First-principles data

At the r²SCAN level, trirutile Al2TeO6 shows an E_form of -2.38 eV/atom.

According to r²SCAN, In4Pt5Th2 (space group No. 139) has an E_form of -0.78 eV/atom.